First-principles data

## calcium molybdenum oxide CaMoO3 (P-1)
r2SCAN+U results
mean Bader basin volume (Ca): 11.5 Å³
mean Bader basin volume (Mo): 10.5 Å³
mean Bader basin volume (O): 12.7 Å³

## intermetallic SrZn3 (Pnma)
r2SCAN meta-GGA results
mean Bader basin volume (Sr): 20.1 Å³
mean Bader basin volume (Zn): 22.4 Å³

## intermetallic YScZn2Sn2 (P6_3/mmc)
r2SCAN meta-GGA results
shear modulus: 46.3 GPa
Young's modulus: 114 GPa
Poisson ratio: 0.23
density: 6.38 g/cm³
hydrostatic bulk modulus: 66.8 GPa
universal anisotropy index: 0.67

## V6CN3 (R3)
r2SCAN meta-GGA results
energy of formation: -1.01 eV per atom

## thallium strontium manganese chloride TlSrMnCl6 (P-3)
r2SCAN+U+rVV10 results
mean electron mass: 2.60 electron masses

## intermetallic HfNiRhIr (Pmmm)
r2SCAN meta-GGA results
site moments (Hf): -0.03 μB
site moments (Ni): 0.29 μB
site moments (Rh): 0.15 μB
site moments (Ir): 0.09 μB

## CmFe2AsN (Cmcm)
r2SCAN meta-GGA results
site moments (Cm): 6.50 μB

## rubidium magnesium antimonide RbMg4Sb3 (P4/mmm)
r2SCAN+rVV10 results
energy above hull: 0.0 meV/atom
cohesive energy: 2.67 eV/atom
density: 3.70 g/cm³
formation energy with spin-orbit coupling: -0.604 eV/atom